Computed values

Calculations on Mg5ZnSSe5 (R3) with vdW-DF3-opt2 (remark: doubtful: it includes the strain energy of another functional's geometry) yield a formation energy of -1.22 eV/atom.

Calculations on RuCo2Ni2Si10 (R3m) with SevenNet-l3i5 (machine-learned potential) yield an average volume per atom of 13.4 Å³/atom.

With HSE06, we obtain for Sr2NiAu (P63/mmc) a density of states N(E) averaged over approximately EF ± 0.2 eV of 0.603 states/eV per atom.

Calculations on C10H10O4Te2 (P-1) (at p = 1.5 GPa) with DD-r2SCANH yield a calculated Eg^dir of 4.586 eV.

With r2SCAN, we obtain for Na4ZnBi2 (R-3m) a harmonic average of the effective mass of holes over crystal directions of 0.480 m₀.

Calculations on hexagonal Ni3In (uniaxial [0001] strain of -1.6%) with PBEsol yield a density of states N(E) averaged over approximately EF ± 0.2 eV of 1.083 states/eV per atom, an electron spin polarization in an energy window around EF of -36.14 %, a largest local spin magnetic moment μ_spin of 0.169 Bohr magnetons, an E_strain of 2.228 meV per atom and an applied uniaxial stress (σ > 0 for tension) of -3.945 GPa.

With SevenNet-l3i5 (machine-learned potential), we obtain for Y4CGe2 (I4/mmm) an average volume per atom of 24.0 Å³/atom.

Calculations on wurtzite GaP (P63mc) (at 6 GPa) with PBEsol yield a harmonic average of the effective mass of holes over crystal directions of 0.287 m₀. In the lab, GaP (F-43m) at ambient pressure shows a hole mass of 0.5 m_e (mean value).

With HSE06, we obtain for Co4Au5In (P4/mmm) (remark: doubtful: it relaxed to a cell whose proportions differ from the given one's by over 8%) a density of states N(E) averaged over approximately EF ± 0.2 eV of 0.331 states/eV per atom, an electron spin polarization in an energy window around EF of -28.10 % and a largest local spin magnetic moment μ_spin of 2.498 Bohr magnetons.

With PBEsol, we obtain for Co3AgCu4 (P2/m) a unit-cell edge length a of 5.213 angstrom, a lattice parameter b of 2.541 angstrom, a c-axis lattice parameter of 7.077 angstrom, a ρ of 9.548 g/cc, a mean nearest-neighbor separation of 2.479 angstrom and a β (conventional cell) of 91.27 degrees.

With r2SCAN+rVV10, we obtain for ReCl6 (P-31m) (-2% biaxial strain in the (0001) plane) an average volume per atom of 22.8 Å³/atom.

With PET-OMAD-S+D3(BJ) (machine-learned potential), we obtain for Na2ZnSiSe4 (I-4) (remark: doubtful: it relaxed to a cell whose proportions differ from the given one's by over 8%) a single-crystal elastic constant C11 of 70.07 GPa, a single-crystal elastic constant C12 of 29.82 GPa, a single-crystal elastic constant C13 of 29.04 GPa, a single-crystal elastic constant C33 of 24.88 GPa and a single-crystal elastic constant C44 of 14.92 GPa.

With LDA, we obtain for YGe2TaO8 (I-4m2) (ε = +4.5% along [001], all other strain components zero) a calculated band gap Eg of 2.99 eV.

Calculations on CaMn2NbO6 (P1) with HSE06 yield a Debye temperature from elastic constants of 509.0 K.

Calculations on ordered SnReSe2.5Te1.5 (P3m1) (at p = 2 GPa) with r2SCAN+rVV10 yield an average volume per atom of 24.0 Å³/atom.

Calculations on WVSi3C5 (P3m1) with PET-OMat-S (machine-learned potential) (remark: without LO-TO splitting) yield a maximum zone-center phonon frequency (no LO-TO splitting) of 780 cm^-1.

With SevenNet-l3i5 (machine-learned potential), we obtain for Fe6GaSi (P-6m2) an average volume per atom of 11.6 Å³/atom.

Calculations on Sc2CuAl3 (P3m1) with r2SCAN yield an average volume per atom of 17.6 Å³/atom.

Calculations on BAlN2 (Pca21) ((001) plane strained biaxially by -3%) with r2SCAN yield an average electron effective mass of 0.52 m₀.

Calculations on ZrTaGaC (P-3m1) with r2SCAN yield a formation energy of -0.72 eV/atom.

With PBEsol, we obtain for Pt3Ni5Ge3Si5 (Cm) (at 9 GPa) an average volume per atom of 12.9 Å³/atom.

With r2SCAN, we obtain for CoPd3 (P4/nmm) an isotropic aggregate VS of 2.252 km s⁻¹ and a Debye temperature from elastic constants of 313.1 K.

Calculations on InPd4BiSb2 (P1) with HISS (remark: doubtful: it includes the strain energy of another functional's geometry) yield a ΔE vs. Imm2 order of -10.54 meV per atom.

With optB88-vdW, we obtain for CsPo (Pbam) (+1% biaxial strain in the (001) plane) a harmonic average of the effective mass of holes over crystal directions of 0.606 m₀.